{"formula": "strontium mercury molybdenum oxide (Sr2HgMoO6)", "sg": "#87", "xc": "DFT (PBEsol)", "remark": "doubtful", "hole effective mass (harmonic mean over directions) [m_0]": 2.231}
{"formula": "AgCuGa2S2Te2", "sg": "C2", "xc": "optPBE-vdW", "remark": "doubtful: the gap is so narrow that the bands may be inverted", "hole effective mass (harmonic mean over directions) [m_0]": 0.109}